{"formula": "hydroxylated monoclinic HfO2(-111), with 2.3 terminal OH and 2.3 bridging OH per nm²", "case": "C atom (in C12H30N4W; bonded to 3 H and C; 4.7 Å above the adsorbate-free surface's top heavy atom; one of 3 alike) of reacted W(NtBu)2(NMe2)2 (turned into C12H31N4OW (with OH from the slab, on Hf and O)), coverage 0.57 per nm²", "xc": "PBEsol ΔSCF on r2SCAN+rVV10 geometries", "remark": "its lab check passed, but had no case like this; other products may be lower", "E_B(C 1s) (adsorbate-free surface E_vac = 0, calibrated to one experimental line) [eV]": 290.06}
{"formula": "hydroxylated (0001) surface of α-Al2O3 with a bridging OH density of 15.3 nm⁻²", "case": "C atom (in C4H10AlO; bonded to 2 H, O and C) of the adsorbed product of the step O-AlEt2* + H2O2 → O-AlEt(OEt)* + H2O (earlier: AlEt3 monomer binds at O-H and loses Et as C2H6), adsorbed at a surface density of 0.73 × 10¹⁴ per cm²", "xc": "r2SCAN ΔSCF on r2SCAN+rVV10 geometries", "remark": "its lab check passed, but had no case like this; the product may have lower forms", "E_B(C 1s) (adsorbate-free surface E_vac = 0, calibrated to one experimental line) [eV]": 290.50}